Simulation summary

- CuInAl2Ga2O8 [Imm2]: PBEsol+D3(BJ) (remark: doubtful: it includes the strain energy of another functional's geometry) formation energy -2.10 eV per atom
- Ba3Br2Cl4 [Amm2]: DFT-LDA (remark: doubtful: it includes the strain energy of another functional's geometry) formation energy -2.66 eV per atom
- KNa2Au3BiSb [R3m]: DFT-LDA formation energy -0.36 eV per atom
- Ti2SiO6 [C2]: r2SCAN meta-GGA formation energy -3.16 eV per atom
- Al3P2As [C222]: DFT (PBEsol) formation energy -0.52 eV per atom
- TiNbRu [I4mm]: RPA@r2SCAN formation energy -0.43 eV per atom
- K2NaInF6 [Fm-3m]: LDA+SOC formation energy -2.91 eV per atom
- Ca2Cu2In [Immm]: PET-MAD-S 1.6 (machine-learned potential) formation energy -0.29 eV per atom
- ZnHgSnGeP4 [I-4]: DFT (PBEsol) formation energy -0.10 eV per atom
- SrMg2Sn2 [I4/mmm]: vdW-DF-cx formation energy -0.51 eV per atom
- CuAu3I4 [P-43m]: rSCAN formation energy -0.10 eV per atom
- MgCdGe2P3As [P1]: WC formation energy -0.19 eV per atom